α-Al2O3, interstitial platinum atom, charge -1, spin 1/2, about C1 symmetry, nucleus: O with 3 Al at 1.81 to 1.99 Å and 1 Pt at 2.15 Å, 2.15 Å from the atom with the most spin | DD-PBE0 on HSE06 geometries (remark: this charge is never the stable one) | isotropic ¹⁷O hyperfine coupling a -120 MHz | axial ¹⁷O hyperfine coupling b (A∥ = a + 2b) -26.3 MHz | quadrupole coupling eQVzz/h of ¹⁷O 2.76 MHz | net spin on the atom (in its Voronoi cell) 0.152 electrons